DFT results

Calculations on the etch step (*Ge)(*Si)(*SiF)GeF + HF(g) → (*Si)(*SiF)GeF2 + *GeH (HF breaking the Ge-Ge back bond) on Si0.5Ge0.5(100)-(2×1), with one F on each dimer atom (at the Ge that starts bonded to F at 1.75, Si at 2.40, Si at 2.47 and Ge at 2.43 Å, whose 2.43 Å bond breaks, 1.22 nm² cell) with r2SCAN+rVV10 (remark: one random arrangement of the alloy) yield a Ge-F distance at the transition state (a bond that the reaction forms) of 1.95 Å, a Ge-H distance at the transition state (a bond that the reaction forms) of 1.86 Å, a fluorine–hydrogen separation in the transition state for the bond that breaks of 1.14 angstrom, a scissile Ge–Ge bond length in the transition-state geometry of 3.00 angstrom and a lower bound on the imaginary frequency of the transition state of 666 cm^-1.
Calculations on the etch step (*Ge)(*GeH)2Ge• + NF3(g) → (*Ge)(*GeH)2GeF + NF2(g) (the dangling bond taking F from NF3) on Ge(110), with one H on each top Ge atom (1.36 nm² cell) with r2SCAN+rVV10 yield a Ge-F distance at the transition state (a bond that the reaction forms) of 2.62 Å, a fluorine–nitrogen separation in the transition state for the bond that breaks of 1.53 angstrom and a lower bound on the imaginary frequency of the transition state of 410 cm^-1.